Computed values

Compound	System	Theory	Force pulling the Ge back (at 14.46 fs) [eV/Å]	Force pulling the Ge back (at 30.63 fs) [eV/Å]	Force pulling the Ge back (at 50.62 fs) [eV/Å]	Force pulling the Ge back (at 71.95 fs) [eV/Å]	Force pulling the Ge back (at 96.1 fs) [eV/Å]	Force pulling the Ge back (at 122.44 fs) [eV/Å]
adsorbate-free Si₀.₅Ge₀.₅(100) with p(2×2) dimer buckling	recoil ejection of Ge from the surface, kick 50° from the outward normal at a random open azimuth to the Ge atom, which has 2 Ge-Ge and 1 Ge-Si bonds to the surface and is outermost, 1.22 nm² cell at 0 K, one trajectory after a recoil of 11.74 eV	r2SCAN molecular dynamics	2.07	2.38	1.24	0.71	0.54	0.72